Computed values

Q: What does r2SCAN with semicore states give for an O atom (bonded to 3 Ga at 1.86 to 1.89 Å) (the lower in coupling of 2 such) in amorphous indium gallium zinc oxide with an atomic ratio of In:Ga:Zn = 1:3:2 (quenched sample no. 4, free of defects) (remark: such values missed their lab check; a learned potential made the glass)?
A: The electric quadrupole coupling constant C_Q of the O-17 nucleus is 6.01 MHz.

Q: What does r2SCAN+rVV10 give for a 5-layer stack of WSe2 in AbA BcB CbC BcB AbA stacking (stacking listed bottom to top, anions in uppercase)?
A: The lattice constant (fixed at the monolayer value) is 3.303 angstrom.